Simulation summary

## single Al adatom at a triangular-microfacet step edge (B step) on the (0001) face of Zn
transition-state theory on RPBE with r²SCAN+rVV10's prefactor results
remark: the same calculation in r2SCAN+rVV10 missed its lab check on barriers; the adatom is metastable, as it's lower once it enters or rearranges the surface
ledge-diffusion hop rate per path along the step bottom at 25 °C: 2.4e+09 s⁻¹
ledge-diffusion hop rate per path along the step bottom at 100 °C: 1.1e+10 s⁻¹
ledge-diffusion hop rate per path along the step bottom at 250 °C: 5.8e+10 s⁻¹
ledge-diffusion hop rate per path along the step bottom at 400 °C: 1.5e+11 s⁻¹

## a single Ta adatom at an A step (with a square microfacet) of Re(0001)
transition-state theory on RPBE with r²SCAN+rVV10's prefactor results
remark: the same calculation in r2SCAN+rVV10 missed its lab check on barriers
ledge-diffusion hop rate per path along the step bottom at 25 °C: 280 s⁻¹
ledge-diffusion hop rate per path along the step bottom at 100 °C: 29000 s⁻¹
ledge-diffusion hop rate per path along the step bottom at 250 °C: 5.7e+06 s⁻¹
ledge-diffusion hop rate per path along the step bottom at 400 °C: 1.1e+08 s⁻¹

## single adatom of Fe at a step of type A (square microfacet) on Au(111)
transition-state theory on RPBE with r²SCAN+rVV10's prefactor results
remark: the same calculation in r2SCAN+rVV10 missed its lab check on barriers; the adatom is metastable, as it's lower once it enters or rearranges the surface
ledge-diffusion hop rate per path along the step bottom at 25 °C: 3400 s⁻¹
ledge-diffusion hop rate per path along the step bottom at 100 °C: 220000 s⁻¹
ledge-diffusion hop rate per path along the step bottom at 250 °C: 2.6e+07 s⁻¹
ledge-diffusion hop rate per path along the step bottom at 400 °C: 3.7e+08 s⁻¹

## single adatom of Ti at a step of type A (square microfacet) on Cu(111)
transition-state theory on r²SCAN+rVV10 results
remark: this method missed its lab check on barriers; the adatom is metastable, as it's lower once it enters or rearranges the surface; only a scale, as the barrier is under 3 kT
ledge-diffusion hop rate per path along the step bottom at 400 °C: 1.2e+11 s⁻¹

## a single Hf adatom at a B step (with a triangular microfacet) of Pt(111)
transition-state theory on PBEsol results
remark: the same calculation in r2SCAN+rVV10 missed its lab check on barriers; the adatom is metastable, as it's lower once it enters or rearranges the surface
ledge-diffusion hop rate per path along the step bottom at 25 °C: 13 s⁻¹
ledge-diffusion hop rate per path along the step bottom at 100 °C: 2200 s⁻¹
ledge-diffusion hop rate per path along the step bottom at 250 °C: 770000 s⁻¹
ledge-diffusion hop rate per path along the step bottom at 400 °C: 2e+07 s⁻¹

## single adatom of Co at a step of type A (square microfacet) on Rh(111)
transition-state theory on r²SCAN+rVV10 with PBEsol's prefactor results
remark: this method missed its lab check on barriers; the slab's magnetism may be an artefact
ledge-diffusion hop rate per path along the step bottom at 25 °C: 1500 s⁻¹
ledge-diffusion hop rate per path along the step bottom at 100 °C: 130000 s⁻¹
ledge-diffusion hop rate per path along the step bottom at 250 °C: 2.1e+07 s⁻¹
ledge-diffusion hop rate per path along the step bottom at 400 °C: 3.4e+08 s⁻¹

## single Co adatom at a triangular-microfacet step edge (B step) on the (0001) face of Ti
transition-state theory on PBEsol results
remark: the same calculation in r2SCAN+rVV10 missed its lab check on barriers; the prefactor is assumed, and may be tenfold off
ledge-diffusion hop rate per path along the step bottom at 25 °C: 8.1e+09 s⁻¹
ledge-diffusion hop rate per path along the step bottom at 100 °C: 2.7e+10 s⁻¹
ledge-diffusion hop rate per path along the step bottom at 250 °C: 1e+11 s⁻¹

## single iron adatom at a close-packed step of Ag(100)
transition-state theory on PBEsol with r²SCAN+rVV10's prefactor results
remark: the same calculation in r2SCAN+rVV10 missed its lab check on barriers; the adatom is metastable, as it's lower once it enters or rearranges the surface
ledge-diffusion hop rate per path along the step bottom at 25 °C: 61000 s⁻¹
ledge-diffusion hop rate per path along the step bottom at 100 °C: 2.2e+06 s⁻¹
ledge-diffusion hop rate per path along the step bottom at 250 °C: 1.3e+08 s⁻¹
ledge-diffusion hop rate per path along the step bottom at 400 °C: 1.2e+09 s⁻¹

## single antimony adatom at a close-packed step of Ta(110)
transition-state theory on PBEsol results
remark: the same calculation in r2SCAN+rVV10 missed its lab check on barriers
ledge-diffusion hop rate per path along the step bottom at 25 °C: 92 s⁻¹
ledge-diffusion hop rate per path along the step bottom at 100 °C: 11000 s⁻¹
ledge-diffusion hop rate per path along the step bottom at 250 °C: 2.7e+06 s⁻¹
ledge-diffusion hop rate per path along the step bottom at 400 °C: 5.8e+07 s⁻¹

## single Ti adatom at a triangular-microfacet step edge (B step) on the (0001) face of Hf
transition-state theory on r²SCAN+rVV10 with PBEsol's prefactor results
remark: this method missed its lab check on barriers; functionals disagree on its spin; the slab's magnetism may be an artefact; only a scale, as the barrier is under 3 kT
ledge-diffusion hop rate per path along the step bottom at 100 °C: 1.4e+11 s⁻¹
ledge-diffusion hop rate per path along the step bottom at 250 °C: 3.2e+11 s⁻¹
ledge-diffusion hop rate per path along the step bottom at 400 °C: 4.9e+11 s⁻¹

## single Mn adatom at a triangular-microfacet step edge (B step) on the (0001) face of Mg
transition-state theory on r²SCAN+rVV10 results
remark: this method missed its lab check on barriers; only a scale, as the barrier is under 3 kT
ledge-diffusion hop rate per path along the step bottom at 400 °C: 1e+11 s⁻¹

## isolated Ru adatom at the B-type step of Ru(0001), triangular microfacet, with every third step-edge site occupied by Ta
transition-state theory on PBEsol results
remark: the same calculation in r2SCAN+rVV10 missed its lab check on barriers; the added element's arrangement is assumed
ledge-diffusion hop rate per path along the step bottom at 25 °C: 0.26 s⁻¹
ledge-diffusion hop rate per path along the step bottom at 100 °C: 99 s⁻¹
ledge-diffusion hop rate per path along the step bottom at 250 °C: 88000 s⁻¹
ledge-diffusion hop rate per path along the step bottom at 400 °C: 3.8e+06 s⁻¹

## single zinc adatom at a close-packed step of Mo(110)
transition-state theory on PBEsol with r²SCAN+rVV10's prefactor results
remark: the same calculation in r2SCAN+rVV10 missed its lab check on barriers
ledge-diffusion hop rate per path along the step bottom at 25 °C: 3.5e+06 s⁻¹
ledge-diffusion hop rate per path along the step bottom at 100 °C: 5.3e+07 s⁻¹
ledge-diffusion hop rate per path along the step bottom at 250 °C: 1.2e+09 s⁻¹
ledge-diffusion hop rate per path along the step bottom at 400 °C: 6.5e+09 s⁻¹

## single Ni adatom at a triangular-microfacet step edge (B step) on the (0001) face of Zr
transition-state theory on RPBE with PBEsol's prefactor results
remark: the same calculation in r2SCAN+rVV10 missed its lab check on barriers; the adatom is metastable, as it's lower once it enters or rearranges the surface; the program warned about an electronic state; the slab's magnetism may be an artefact; only a scale, as the barrier is under 3 kT
ledge-diffusion hop rate per path along the step bottom at 100 °C: 1.7e+11 s⁻¹
ledge-diffusion hop rate per path along the step bottom at 250 °C: 3.5e+11 s⁻¹
ledge-diffusion hop rate per path along the step bottom at 400 °C: 5.1e+11 s⁻¹